When the reaction Ru(tmm)(CO)3 → Ru(tmm)(CO)2* + CO (Ru(tmm)(CO)3 = tricarbonyl(trimethylenemethane)ruthenium) at a full inhibitor layer of (dimethylamino)trimethylsilane (bound by SiMe3(NMe2) + H* → SiC3H9* + C2H7N; 2.5 per nm²), less one molecule per cell, on model Ru native oxide: disordered RuO2 overlayer on Ru(0001), 3.8 OH per nm² (slab cell with a surface area of 1.57 nm²) is calculated with optB88-vdW//r²SCAN+rVV10 (remark: not checked against measurements; its electronic state is in doubt; one patch of a glass that a learned potential made), the energy of the separated products relative to the separated reactants is -0.65 eV. We ran unimolecular rate theory on ωB97M(2)//PBE0-D3(BJ) on gaseous AlH2(N(CH3)2) (partial pressure 10 Pa in 100 Pa of N2) (remark: the same calculation in ωB97M-V missed its lab check on main-group rates) and found that its log₁₀ of the overall single-step unimolecular decomposition rate (s⁻¹) at 100 °C is -9.9, its log₁₀ of the overall single-step unimolecular decomposition rate (s⁻¹) at 200 °C is -4.9, its log₁₀ of the overall single-step unimolecular decomposition rate (s⁻¹) at 300 °C is -1.7, its log₁₀ of the overall single-step unimolecular decomposition rate (s⁻¹) at 400 °C is 0.6 and its temperature at which the overall one-step unimolecular dissociation rate reaches 0.01 s⁻¹ is 290 °C. We ran r²SCAN-D4//PBE0-D3(BJ) on the gas-phase reaction Zn(NEt2)2 + H2O → Zn(NEt2)(OH) + HNEt2 (remark: not checked against measurements) and found that its heat of reaction at 298 K (ΔH, negative if exothermic) is -16.2 kJ mol⁻¹. When Sn(tBu)(NMe2)3 adsorbed on bare Cu(111) (molecular adsorption, coverage 0.67 nm⁻²) is calculated with r²SCAN+rVV10 (remark: partly dissociated, with a bond stretched by over 18%; at best metastable, as a reacted form is lower in r2SCAN+rVV10), the closest bonding distance of adsorbate Sn to surface Cu is 2.56 Å, the closest bonding distance of adsorbate N to surface Cu is 2.06 Å, the maximum change in Sn–N bond length upon adsorption is 0.377 Å, the maximum change in Sn–C bond length upon adsorption is 0.107 Å and the maximum change in C–N bond length upon adsorption is 0.019 Å. We ran HSE06+D3(BJ)//r²SCAN+rVV10 on the Cu_2 cluster on α-cristobalite SiO2(101) with 4.9 Si-CH3 groups per nm² (unreacted with the surface) (remark: the same calculation in r2SCAN+rVV10 missed its lab check) and found that its energy of the heaped or upright form less the flat-lying form is -0.40 eV. We ran RPA@PBEsol//r²SCAN+rVV10 on the reaction 1/2 H2(g) → H(surface) on initially bare Ge(100), with buckled dimers (p(2×2)), after adsorbing 1.6 H per nm² (1.28 nm² cell) (remark: r2SCAN+rVV10 missed its lab check on metals) and found that its ΔEr averaged over coverage from 0 to this value is -0.51 eV. We ran RPBE on a single cobalt adatom on cobalt (0001) with tantalum on a quarter of the top-layer lattice sites (remark: the added element's arrangement is assumed) and found that its shortest adatom–Co bond length at the global-minimum site is 2.28 Å, its elevation above the unadsorbed surface's outermost atom at the energetically lowest site is 1.54 Å, its QTAIM (Bader) charge at the minimum-energy site is 0.01 e and its magnitude of the Hirshfeld atomic spin population N↑ − N↓ of the adatom at the minimum-energy site is 2.14 μ_B. When [Bi(H2O)8]³⁺ + C6H5N3 ⇌ [Bi(C6H5N3)(H2O)7]³⁺ + H2O in water (ligand, in any protonation state: benzotriazole) is calculated with PBE0-D3(BJ)/SMD//B3LYP-D4 with 12 explicit outer waters (remark: the same calculation in ωB97M-V/SMD missed its lab check; the method's mean absolute error on like measurements is 2.2 log units), the log10 of the association constant at 25 °C is -2.0. We ran DFT (r2SCAN) on the (10-14) twin boundary in corundum Al2O3 and found that its minimum Al-Al distance is 2.65 Å, its shortest Al···O contact is 1.82 Å and its minimum O-O distance is 2.29 Å. We ran DFT (r2SCAN) on an O atom (bonded to 1 In and 3 Zn; 3.25 Å from the defect) at an O vacancy (charge +2; the missing O was bonded to 1 In, 1 Ga and 2 Zn; nearest metals Zn at 1.8 Å, In at 2.3 Å, Zn at 2.5 Å, Zn at 3.0 Å and Ga at 3.1 Å) in amorphous In-Ga-Zn oxide (In:Ga:Zn = 1:1:2) (remark: such values missed their lab check; a learned potential made the glass; includes a lasting rearrangement of the glass) and found that its oxygen-17 quadrupolar coupling C_Q is 5.25 MHz and its EFG tensor asymmetry is 0.16. When a Ga atom (bonded to 4 O; 2.63 Å from the defect) at interstitial H (charge -1; as a hydroxyl; nearest metals Ga at 2.6 Å, Ga at 2.6 Å, In at 2.8 Å, Ga at 3.1 Å and Ga at 3.1 Å) in amorphous In-Ga oxide (In:Ga = 1:5) is calculated with DFT (r2SCAN) (remark: not checked against measurements; a learned potential made the glass; metals trap two of the electrons, and in HSE06 such forms are almost never as stable as charge +1; without the cell's charged background, about 0.2 eV higher per unit of positive charge; with the core hole its sign may differ), the Ga 1s binding energy shift without final-state effects, relative to the Ga average in the defect-free film is 0.27 eV and the initial-state gallium 1s core-electron binding energy minus that of the same atom without the defect is 0.26 eV. When the reaction Si-C + NH3 → Si-NH2 + H-C of one molecule with one Si-C bond in amorphous SiOCN (hydrogen content 11 at.%, cell composition Si40O40N18C10H14) (averaged over 3 representative bonds) is calculated with rev-vdW-DF2 on r²SCAN+rVV10 geometries (remark: barely checked against measurements; the glass is a bond-switching model; probably about 0.2 eV too low, to judge by coupled cluster on molecules), the ΔE‡ (relative to the separated gas molecule and glass) is 2.16 eV. When a freestanding 2H-phase WSe2 monolayer with one W atom replaced by Se under 2% in-plane biaxial tension is calculated with rev-vdW-DF2 (remark: such values missed their lab check), the donor level (+/0) above Ev is -0.07 eV, the donor level (+/0) below Ec is 1.43 eV, the defect level ε(+1/0) with respect to the vacuum level is -5.47 eV, the acceptor level (0/-) above Ev is 1.18 eV, the acceptor level (0/-) below Ec is 0.18 eV and the defect level ε(0/-1) with respect to the vacuum level is -4.22 eV. We ran DD-RSH-CAM on Pd at an interstitial site (Pd_i) in sinoite (Si2ON2) (remark: a lower state may be missing; a further charge may be stable; this method missed its lab check) and found that its max. stable charge state q is 2 e. We ran RPBE//rev-vdW-DF2 on SiI2 adsorbed on the Co/Si-terminated CoSi2(110) surface (remark: the same calculation in rev-vdW-DF2 missed its lab check on binding energies; an adsorbate has partly split) and found that its harmonic Gibbs free energy of adsorption at 10 Pa and 200 °C is -0.32 eV, its harmonic Gibbs free energy of adsorption at 10 Pa and 300 °C is -0.05 eV and its harmonic Gibbs free energy of adsorption at 10 Pa and 400 °C is 0.21 eV. We ran DFT (r2SCAN) on the 15 O atoms (those within 4 Å of the defect) at an O vacancy holding one H (charge -1; as H on metal; the missing O was bonded to 1 In and 2 Ga; nearest metals Ga at 1.9 Å, Ga at 2.0 Å, In at 2.2 Å, In at 3.1 Å and Ga at 3.2 Å) in amorphous indium-gallium oxide (1:1 In:Ga) (remark: not checked against measurements; a learned potential made the glass; it may ionize in a larger cell; metals trap two of the electrons, and in HSE06 such forms are almost never as stable as charge +1; without the cell's charged background, about 0.2 eV higher per unit of positive charge) and found that its mean initial-state O 1s core-level shift (CLS) in binding energy vs. the same atoms without the defect is -0.02 eV. When the vacancy–H complex (V_O–H_i) in monoclinic ZrO2 in P2_1/c (charge -1, at a 4-fold site of O, C1 symmetry, local vibrational mode: the highest of 2) is calculated with HSE06 at r²SCAN's lattice (remark: the structure may be metastable in r2SCAN), the harmonic vibrational frequency (72-site supercell, single k-point) is 1445 cm⁻¹. When polar orthorhombic (Pca21) HfO2 with uncompensated vacancies on 3.12% of the O sites ((111) film at -2% biaxial strain, Hf32O62 cell) is calculated with r²SCAN+rVV10 (remark: not checked against measurements), the cell length a is 5.181 Å, the unit-cell edge b is 4.976 Å and the c is 4.989 Å. When the aqueous conversion of [TiO(C2H5NO2)(H2O)4]²⁺ (octahedral, singlet, ligand bound by 1 carboxyl O, protonated at amine N) to [Ti(C2H5NO2)(OH)2(H2O)3]²⁺ (octahedral, singlet, ligand bound by 1 carboxyl O, protonated at amine N) (balanced by liquid water; ligand, in any protonation state: glycinate) is calculated with ωB97M-V/SMD//B3LYP-D4 with 12 explicit outer waters and a learned potential's vibrations (remark: not checked against measurements; unsure by about 10 kJ/mol), the standard ΔG at 25 °C is 4.0 kJ mol⁻¹. We ran rev-vdW-DF2//r²SCAN+rVV10 on H2O2/AlN(10-10), clean surface (coverage 1.08 per nm², reacted: split into O2 (on Al) and 2 × H (on N), 2 O-H bonds opened) (remark: not checked against measurements; other products may be lower) and found that its adsorption energy with surface reaction, referenced to the gas-phase molecule (exothermic negative) is -4.10 eV. When an H atom (neighbours Ga at 1.63 Å (which has 3 O), Zn at 1.94 Å (3 O); nearest O at 2.74 and 2.92 Å) at an O vacancy holding one H (charge +1; as H on metal; the missing O was bonded to 1 Ga and 2 Zn; nearest metals Ga at 1.8 Å, Zn at 2.1 Å, Zn at 2.8 Å, In at 3.1 Å and Ga at 3.7 Å) in a-InGaZnO4 at a low density of 4.75 g/cm³ is calculated with DFT (r2SCAN) (remark: such values missed their lab check, which had only other elements; a learned potential made the glass), the ²H quadrupole coupling constant C_Q is 0.067 MHz and the EFG tensor asymmetry is 0.14. When hydroxylated bixbyite In2O3(111), with 3.4 bridging OH per nm², after adsorbing 3.4 HF per nm² (1.78 nm² cell) is calculated with r²SCAN+rVV10 (remark: a rebuilt layer, which a real surface needn't reach), the Q_Bader (mean, before modification) of surface In that ends up bonded to 1 added F is 1.93 e, the mean QTAIM (Bader) atomic charge of surface In in the modified surface, 1 added F attached is 1.99 e, the mean d(In–O) of intact back bonds, pre-modification, surface In receiving 1 added F is 2.178 Å and the mean In–O back-bond length after modification, intact back bonds of surface In bonded to 1 added F is 2.205 Å. When a surface N atom (bonded to 2 Si, and to Hf of the adsorbate; level with the adsorbate-free surface's top heavy atom; one of 2 alike) beside reacted HfCl4 (split into Cl2Hf (on N and Si) and 2 × Cl (on Si)) on bare (10-10) β-Si3N4 (θ = 0.76 nm⁻²) is calculated with HSE06 ΔSCF on r²SCAN+rVV10 geometries (remark: its lab check passed, but had no case like this; other products may be lower), the N 1s core-level binding energy (CLBE, from the surface's pre-adsorption vacuum level, aligned to one measured peak) is 403.21 eV and the ΔEB(N 1s) relative to the substrate line is -0.38 eV. We ran rev-vdW-DF2 on solid Ti2(C3H9NSi)2(C5H4Me)2Cl2 (C3H9NSi has SMILES C[Si](C)(C)[N-2]) (molecular crystal, space group P-421c, 4 formula units per primitive cell) and found that its mean distance between bonded titanium and chlorine atoms is 2.291 Å, its mean distance between bonded titanium and nitrogen atoms is 1.905 Å, its mean distance between bonded titanium and carbon atoms is 2.401 Å, its mean bridged Ti-Ti distance is 2.783 Å, its closest intermolecular C···H contact is 2.75 Å and its shortest intermolecular H···H distance is 2.20 Å. When H⁻ formation from gaseous GeH3(CF3) by electron-induced ion-pair dissociation, leaving GeH2(CF3)⁺ is calculated with CCSD(T)//ωB97X-D3(BJ) (remark: not checked against measurements), the 0 K thermochemical threshold energy is 11.37 eV. When the gas-phase reaction Li(C5Me5) → Li + C5Me5 is calculated with a collision-limit estimate on r²SCAN-D4//PBE0-D3(BJ) (remark: not checked against measurements), the maximum possible log10 k∞ at 200 °C, k∞ in s⁻¹ is -12.8, the maximum possible log10 k∞ at 300 °C, k∞ in s⁻¹ is -7.4 and the maximum possible log10 k∞ at 400 °C, k∞ in s⁻¹ is -3.7. We ran HSE06 ΔSCF on r²SCAN+rVV10 geometries on a Hf atom (in C4H12HfN2; bonded to 2 N, and to 3 O of the surface) of the adsorbed product of the step O-H* + O-Hf(NMe2)3* → (O)2Hf(NMe2)2* + HNMe2 (earlier: Hf(NMe2)4 binds at O-H and loses NMe2 as HNMe2) on hexagonal La2O3(0001) hydroxylated to 10.0 OH groups/nm² (θ = 0.83 nm⁻²) (remark: not checked against measurements; one of several forms of this termination; the surface is metastable, as it has a lower form; the product may have lower forms; a little less sure, as it converged slowly; less sure for a transition metal in a compound) and found that its ΔBE(Hf 4f7/2) vs. Hf bound to 4 N in Hf(NMe2)4(g) is -1.72 eV. We ran optB88-vdW//r²SCAN+rVV10 on bis(cyclopentadienyl)ruthenium adsorbed on a full inhibitor layer of (dimethylamino)trimethylsilane (bound by SiMe3(NMe2) → SiC5H14N* + ½ H2; 1.9 per nm²) on bare Ru(0001) (1.57 nm² cell) (remark: not checked against measurements) and found that its adsorption energy of the intact molecule, negative when bound is -0.67 eV. When [ZrF3(H2O)5]+ + F- = [ZrF4(H2O)4] + H2O (aqueous) is calculated with ωB97M-V/SMD//B3LYP-D4 with no outer waters (remark: this method missed its lab check; the method's mean absolute error on like measurements is 8.1 log units), the log10 of the association constant at 25 °C is 21.8 and the standard Gibbs free energy of reaction at 25 °C is -124.6 kJ mol⁻¹. We ran r²SCAN+SOC + Boltzmann transport with a constant mean free path on KSn2 intermetallic in P6_3/mmc (r2SCAN lattice parameters and atomic positions) (remark: the same calculation in r2SCAN missed its lab check) and found that its single-band carrier concentration at 295 K from the absolute value of the mean RH is 4.21 ×10²² cm⁻³ and its Hall mobility per nm of mean free path at 295 K is 0.852 cm2/V·s. We ran LC-ωPBE-D3(BJ)/SMD//B3LYP-D4 on the aqueous cleavage of the Zn-O bond of Zn(OH)(H2O)2-OZn(OH)(H2O)2 (a cluster model of an oxide of In, Ga, Zn or Sn, such as IGZO or ITO) by HCl (3 further explicit waters, etchant at 1 mol/L, its parts already together, a path on which the metal first binds the new group) (remark: this method missed its lab check; includes the metal's uptake of water; the metal may hold too few waters; forms with a further bridge, which can be much lower, were left out) and found that its reactant-complex free energy at 25 °C, referenced to the free reactants is -64.0 kJ mol⁻¹, its relative Gibbs free energy of TS1 (Zn-Cl bond making, Zn-O bond breaking, 25 °C, separated reactants = 0) is -49.6 kJ mol⁻¹, its free energy at 25 °C of the intermediate with the bond unbroken and a new non-aqua ligand on the metal centre, relative to the isolated reactants is -89.7 kJ mol⁻¹, its Gibbs energy of the second transition state relative to the separated reactants (Zn-O forms and Zn-O breaks, 25 °C) is -42.2 kJ/mol and its ΔG of the product complex vs. separated reactants (25 °C) is -72.4 kJ mol⁻¹. When the gas-phase reaction Ge(OtBu)4 → Ge(OH)(OtBu)3 + Me2C=CH2 is calculated with r²SCAN-D4//PBE0-D3(BJ) (remark: not checked against measurements), the single-step barrier height in enthalpy at 298 K is 204.8 kJ mol⁻¹.